First-principles data

| Compound | Symmetry | Case | Functional | Remark | Result |
|---|---|---|---|---|---|
| non-crystalline In–Ga–Zn oxide with [In]:[Ga]:[Zn] = 1:3:6 | - | Zn atom (with a share of the trapped electrons; neighbours O at 2.02, 2.03 and 2.05 Å; nearest metal Zn at 2.43 Å; 2.4 Å from the defect) at an O vacancy (charge 0; the missing O was bonded to 1 Ga and 3 Zn; nearest metals Zn at 1.5 Å, Ga at 2.2 Å, Zn at 2.4 Å, Zn at 2.6 Å and Ga at 3.1 Å) | HSE06 ΔSCF on r2SCAN geometries | not checked against measurements; a learned potential made the glass; it may ionize in a larger cell | ΔEB(Zn 2p) with respect to the pristine-film Zn average -0.47 eV |
| non-crystalline In–Ga–Zn oxide with [In]:[Ga]:[Zn] = 1:4:1 | - | Zn atom (neighbours O at 1.92, 1.99 and 2.00 Å; H at 1.78 Å; nearest metal In at 2.90 Å; 1.78 Å from the defect) at interstitial H (charge -1; as H on metal; nearest metals Zn at 1.8 Å, In at 1.9 Å, Ga at 2.9 Å, Zn at 2.9 Å and In at 3.1 Å) | LAK ΔSCF on r2SCAN geometries | not checked against measurements; a learned potential made the glass; usually not the lowest form at this charge; without the cell's charged background, about 0.2 eV higher per unit of positive charge | ΔEB(Zn 2p) with respect to the pristine-film Zn average -0.01 eV |
| non-crystalline In–Ga–Zn oxide with [In]:[Ga]:[Zn] = 2:3:1 | - | Zn atom (neighbours O at 1.91, 1.95, 2.10, 2.11 and 2.45 Å; nearest metal Ga at 2.93 Å; 3.05 Å from the defect) at interstitial H (charge +1; as a hydroxyl; nearest metals Ga at 2.5 Å, In at 2.7 Å, In at 2.9 Å, Zn at 3.1 Å and Ga at 3.1 Å) | r2SCAN ΔSCF | not checked against measurements; a learned potential made the glass; without the cell's charged background, about 0.2 eV higher per unit of positive charge | ΔEB(Zn 2p) with respect to the pristine-film Zn average -0.12 eV |
| amorphous Ga-Zn oxide (Ga:Zn = 1:1) | - | Zn atom (with a share of the trapped electrons; neighbours O at 1.90 and 2.01 Å; nearest metal Zn at 2.38 Å; 1.88 Å from the defect) at an O vacancy (charge 0; the missing O was bonded to 4 Zn; nearest metals Zn at 1.8 Å, Zn at 1.8 Å, Zn at 1.9 Å, Zn at 3.0 Å and Ga at 3.3 Å) | r2SCAN ΔSCF | not checked against measurements; a learned potential made the glass | ΔEB(Zn 2p) with respect to the pristine-film Zn average 0.16 eV |
| a-HfO2 on a-In3GaZn2O8 | - | Zn atom (bonded to 4 O at 1.89 to 1.99 Å; 2.2 Å from the defect's centre; 5.0 Å into the amorphous In3GaZn2O8 from the interface) at interstitial H (charge +1; 3.2 Å into the amorphous In3GaZn2O8 from the interface) in a stack | PBEsol ΔSCF on HSE06 geometries | atoms' shifts narrowly missed their lab check; one small model of the interface | ΔEB(Zn 2p) relative to the same atom in the defect-free system 0.47 eV; initial-state component of the Zn 2p CLS vs. the same atom in the defect-free cell 0.45 eV; Zn 2p chemical shift due to final-state effects, relative to the same atom in the defect-free system 0.02 eV |
| amorphous In-Zn oxide (In:Zn = 1:2) | - | Zn atom (with a share of the trapped electrons; neighbours O at 1.90, 1.94 and 1.99 Å; nearest metal In at 2.54 Å; 2.31 Å from the defect) at interstitial H (charge -1; as a hydroxyl; nearest metals Zn at 2.3 Å, Zn at 2.5 Å, In at 2.6 Å, In at 2.6 Å and In at 2.8 Å) | LAK ΔSCF on r2SCAN geometries | not checked against measurements; a learned potential made the glass; it may ionize in a larger cell; metals trap two of the electrons, and in HSE06 such forms are almost never as stable as charge +1; includes a lasting rearrangement of the glass; without the cell's charged background, about 0.2 eV higher per unit of positive charge | ΔEB(Zn 2p) with respect to the pristine-film Zn average -0.57 eV |
| amorphous GaZnO_x (Ga/Zn = 1/5) | - | Zn atom (with a share of the trapped electrons; neighbours O at 1.94, 2.04 and 2.08 Å; nearest metal Zn at 2.40 Å; 4.01 Å from the defect) at interstitial H (charge -1; as a hydroxyl; nearest metals Zn at 2.3 Å, Zn at 2.3 Å, Ga at 2.4 Å, Zn at 2.4 Å and Zn at 2.6 Å) | r2SCAN ΔSCF | not checked against measurements; a learned potential made the glass; it may ionize in a larger cell; metals trap two of the electrons, and in HSE06 such forms are almost never as stable as charge +1; without the cell's charged background, about 0.2 eV higher per unit of positive charge | ΔEB(Zn 2p) with respect to the pristine-film Zn average -0.61 eV |
| zinc-blende ZnS | No. 216 | S antisite on the Zn site, charge 0, atom: Zn with 4 S at 2.25 to 2.37 Å, 4.5 Å from the defect | HSE06 ΔSCF on r2SCAN geometries | such values missed their lab check, which had only other elements | Zn 2p binding energy shift with respect to the pristine bulk -0.32 eV |
| amorphous InZnO_x (In/Zn = 1/1) | - | Zn atom (with a share of the trapped electrons; neighbours O at 1.92 and 2.06 Å; nearest metal Zn at 2.54 Å; 2.66 Å from the defect) at an O vacancy holding one H (charge -1; as H on metal; the missing O was bonded to 1 In and 3 Zn; nearest metals Zn at 2.2 Å, Zn at 2.2 Å, Zn at 2.2 Å, In at 2.3 Å and Zn at 2.7 Å) | r2SCAN ΔSCF | not checked against measurements; a learned potential made the glass; it may ionize in a larger cell; metals trap two of the electrons, and in HSE06 such forms are almost never as stable as charge +1; without the cell's charged background, about 0.2 eV higher per unit of positive charge | ΔEB(Zn 2p) with respect to the pristine-film Zn average 0.55 eV |
| non-crystalline In–Ga–Zn oxide with [In]:[Ga]:[Zn] = 1:1:4 | - | Zn atom (neighbours O at 1.91, 1.93 and 2.00 Å; H at 1.75 Å; nearest metal Zn at 2.82 Å; 1.75 Å from the defect) at an O vacancy holding one H (charge -1; as H on metal; the missing O was bonded to 1 In and 3 Zn; nearest metals Zn at 1.7 Å, Zn at 1.9 Å, Zn at 2.0 Å, In at 2.4 Å and Zn at 3.6 Å) | HSE06 ΔSCF on r2SCAN geometries | not checked against measurements; a learned potential made the glass; it may ionize in a larger cell; metals trap two of the electrons, and in HSE06 such forms are almost never as stable as charge +1; includes a lasting rearrangement of the glass; without the cell's charged background, about 0.2 eV higher per unit of positive charge | ΔEB(Zn 2p) with respect to the pristine-film Zn average 0.17 eV |
| non-crystalline In–Ga–Zn oxide with [In]:[Ga]:[Zn] = 1:1:2 | - | Zn atom (neighbours O at 1.96, 1.98 and 2.03 Å; H at 1.73 Å; nearest metal Ga at 2.75 Å; 1.73 Å from the defect) at interstitial H (charge -1; as H on metal; nearest metals Zn at 1.7 Å, In at 2.0 Å, In at 2.8 Å, Zn at 3.1 Å and Ga at 3.4 Å) | LAK ΔSCF on r2SCAN geometries | not checked against measurements; a learned potential made the glass; usually not the lowest form at this charge; without the cell's charged background, about 0.2 eV higher per unit of positive charge | ΔEB(Zn 2p) with respect to the pristine-film Zn average -0.12 eV |
| amorphous GaZnO_x (Ga/Zn = 2/1) | - | Zn atom (neighbours O at 1.89, 1.91 and 1.92 Å; nearest metal Zn at 3.05 Å; 2.2 Å from the defect) at an O vacancy (charge +2; the missing O was bonded to 2 Ga and 1 Zn; nearest metals Zn at 2.2 Å, Ga at 2.7 Å, Ga at 3.3 Å, Ga at 3.5 Å and Zn at 3.5 Å) | LAK ΔSCF on r2SCAN geometries | not checked against measurements; a learned potential made the glass; without the cell's charged background, about 0.2 eV higher per unit of positive charge | ΔEB(Zn 2p) with respect to the pristine-film Zn average 0.22 eV |
| non-crystalline In–Ga–Zn oxide with [In]:[Ga]:[Zn] = 1:3:2 | - | Zn atom (neighbours O at 1.95, 1.97 and 2.01 Å; H at 1.72 Å; nearest metal Zn at 2.89 Å; 1.7 Å from the defect) at an O vacancy holding two H (charge 0; as two H on metals; the missing O was bonded to 1 Ga and 3 Zn; nearest metals Zn at 1.7 Å, Zn at 2.0 Å, Ga at 2.3 Å, Zn at 2.9 Å and Ga at 3.2 Å) | HSE06 ΔSCF on r2SCAN geometries | not checked against measurements; a learned potential made the glass | ΔEB(Zn 2p) with respect to the pristine-film Zn average 0.21 eV |
| amorphous InGaZnO4 | - | Zn atom (neighbours O at 1.93, 1.94 and 1.94 Å; H at 1.66 Å; nearest metal Zn at 2.80 Å; 1.66 Å from the defect) at an O vacancy with one H 2.4 Å away (charge -1; as H on metal; the missing O was bonded to 3 In and 1 Ga; the metals nearest to the vacant site are Ga at 1.4 Å, In at 1.9 Å, In at 2.1 Å, In at 2.5 Å and Ga at 3.4 Å) | r2SCAN ΔSCF | not checked against measurements; a learned potential made the glass; it may ionize in a larger cell; metals trap two of the electrons, and in HSE06 such forms are almost never as stable as charge +1; without the cell's charged background, about 0.2 eV higher per unit of positive charge | ΔEB(Zn 2p) with respect to the pristine-film Zn average -0.10 eV |
| amorphous In-Zn oxide (In:Zn = 1:5) | - | Zn atom (with a share of the trapped electrons; neighbours O at 1.93 and 1.96 Å; nearest metal Zn at 2.51 Å; 1.59 Å from the defect) at an O vacancy with one H 2.7 Å away (charge -1; as H on metal; the missing O was bonded to 4 Zn; the metals nearest to the vacant site are Zn at 1.6 Å, Zn at 1.7 Å, Zn at 1.7 Å, Zn at 2.8 Å and Zn at 3.1 Å) | HSE06 ΔSCF on r2SCAN geometries | not checked against measurements; a learned potential made the glass; metals trap two of the electrons, and in HSE06 such forms are almost never as stable as charge +1; without the cell's charged background, about 0.2 eV higher per unit of positive charge | ΔEB(Zn 2p) with respect to the pristine-film Zn average 0.48 eV |
| non-crystalline In–Ga–Zn oxide with [In]:[Ga]:[Zn] = 3:2:1 | - | Zn atom (neighbours O at 1.94, 1.99, 2.08 and 2.17 Å; H at 1.85 Å; nearest metal In at 3.08 Å; 1.85 Å from the defect) at interstitial H (charge -1; as H on metal; nearest metals Zn at 1.8 Å, In at 1.9 Å, Ga at 2.6 Å, Ga at 3.0 Å and In at 3.0 Å) | r2SCAN ΔSCF | not checked against measurements; a learned potential made the glass; usually not the lowest form at this charge; without the cell's charged background, about 0.2 eV higher per unit of positive charge | ΔEB(Zn 2p) with respect to the pristine-film Zn average -0.14 eV |
| amorphous In-Zn oxide (In:Zn = 1:3) | - | metal with a share of the trapped electrons at an O vacancy holding one H (charge -1; with two electrons trapped on metals) | r2SCAN ΔSCF | not checked against measurements; a learned potential made the glass; without the cell's charged background, about 0.2 eV higher per unit of positive charge; most sites may ionize in a larger cell; some sites aren't minima in HSE06; some sites include a lasting rearrangement of the glass; most sites are probably less stable than at charge +1 | Zn 2p ⟨ΔEb⟩ over 25 Zn sites (zero at the mean Zn binding energy of the film without defects) 0.13 eV; lowest shift in Zn 2p core-electron binding energy (ΔCEBE) among 25 zinc sites, measured from the zinc mean in the defect-free film -0.31 eV; Zn 2p core-level binding energy shift relative to the Zn average in the defect-free film (maximum over 25 sites where the atom is Zn) 0.51 eV; Zn 2p BE shift vs. the defect-free film's Zn mean (average of the 7 sites with 2 O as bonded neighbors) 0.30 eV; Zn 2p XPS binding energy shift from the zinc average of the defect-free film, mean of the 3 sites coordinated to 2 O and 1 H 0.29 eV; Zn 2p BE shift vs. the defect-free film's Zn mean (average of the 14 sites with 3 O as bonded neighbors) 0.01 eV |
| zinc-blende ZnSe | - | complex of H at an interstitial site and a Se monovacancy, charge +1, atom: Zn with 1 H at 1.78 Å and 3 Se at 2.45 to 2.55 Å, 1.8 Å from the defect | PBEsol ΔSCF on r2SCAN geometries | such values missed their lab check, which had only other elements | Zn 2p binding energy shift with respect to the pristine bulk 0.45 eV |
| sapphire (Al2O3) | - | complex of Zr incorporated on the Al sublattice and Zn incorporated on the Al sublattice, charge 0, atom: Zn with 6 O at 1.91 to 2.30 Å, part of the defect | PBEsol ΔSCF on r2SCAN geometries | such values missed their lab check, which had only other elements | Zn 2p core-level binding energy shift relative to substitutional Zn on the Al site in charge state -1 0.68 eV |
| amorphous GaZnO_x (Ga/Zn = 5/1) | - | Zn atom (neighbours O at 2.01, 2.03, 2.06, 2.15 and 2.38 Å; nearest metal Zn at 2.98 Å), defect-free quenched configuration #6 | HSE06 ΔSCF on r2SCAN geometries | not checked against measurements; a learned potential made the glass | ΔEB(Zn 2p) with respect to the pristine-film Zn average 0.02 eV |
| amorphous In-Ga-Zn oxide (In:Ga:Zn = 2:1:3) | - | Zn atom (neighbours O at 1.96, 1.98, 2.14 and 2.37 Å; H at 1.61 Å; nearest metal Ga at 2.65 Å; 1.61 Å from the defect) at an O vacancy holding one H (charge -1; as H on metal; the missing O was bonded to 2 In, 1 Ga and 1 Zn; nearest metals In at 1.8 Å, In at 2.2 Å, Ga at 2.4 Å, Zn at 2.8 Å and Zn at 3.4 Å) | r2SCAN ΔSCF | not checked against measurements; a learned potential made the glass; it may ionize in a larger cell; metals trap two of the electrons, and in HSE06 such forms are almost never as stable as charge +1; includes a lasting rearrangement of the glass; without the cell's charged background, about 0.2 eV higher per unit of positive charge | ΔEB(Zn 2p) with respect to the pristine-film Zn average 0.11 eV |
| non-crystalline In–Ga–Zn oxide with [In]:[Ga]:[Zn] = 1:2:1 | - | Zn atom (neighbours O at 1.83, 1.86 and 1.90 Å; nearest metal Ga at 3.10 Å; 2.39 Å from the defect) at an O vacancy (charge +2; the missing O was bonded to 1 In, 1 Ga and 1 Zn; nearest metals Zn at 2.4 Å, Ga at 2.8 Å, In at 2.9 Å, Ga at 3.1 Å and Ga at 3.2 Å) | HSE06 ΔSCF on r2SCAN geometries | not checked against measurements; a learned potential made the glass; without the cell's charged background, about 0.2 eV higher per unit of positive charge | ΔEB(Zn 2p) with respect to the pristine-film Zn average 0.92 eV |
| amorphous InGaZnO4 with an amorphous SiO2 overlayer (model #2) | - | Zn atom (bonded to 4 O at 1.97 to 2.18 Å; 4.5 Å from the defect's centre; 0.9 Å into the amorphous InGaZnO4 from the interface) at an O vacancy with 2 N in place of 2 O beside it (charge +6; 4.0 Å into the amorphous InGaZnO4 from the interface) in a stack | r2SCAN ΔSCF on HSE06 geometries | atoms' shifts narrowly missed their lab check; one small model of the interface; includes a wider rearrangement of the stack; an unsure alignment; atoms move off their sites; the defect has rebonded away from its first site | zinc 2p binding energy minus its average over the interior of the amorphous InGaZnO4 lacking the defect 2.02 eV |